non-polar orthorhombic (Pbcn) Hf0.5Zr0.5O2 with Se on 1.56% of the anion sites, stress-free, one quasi-random Hf16Zr16O63Se cell | HSE06 on r²SCAN+rVV10 geometries (remark: not checked against measurements) | highest filled level relative to the polar Pca21 phase's (aligned at the anions): -0.16 eV | lowest empty level relative to the polar Pca21 phase's (aligned at the anions): 0.24 eV
HfO₂ in the tetragonal P42/nmc phase with 6.25% magnesium and 6.25% molybdenum substitution on the cation sublattice, stress-free, one quasi-random Hf28Mg2Mo2O64 cell | HSE06 on r²SCAN+rVV10 geometries (remark: not checked against measurements; the tetragonal cell is distorted, and is tetragonal only on average) | highest filled level relative to the polar Pca21 phase's (aligned at the anions): -0.14 eV | lowest empty level relative to the polar Pca21 phase's (aligned at the anions): 0.26 eV